First-principles data

* orthorhombic Lu2 Ni3 Si5 in Ibam: DFT-r2SCAN unscreened plasma energy of free electrons 3.42 eV, least unscreened plasma energy over polarisations 2.83 eV, lowest plasmon 18.44 eV, sunlight absorbed by an opaque piece 45 %, daylight through a 10 nm film 25 %, width of hyperbolic range 0.00 eV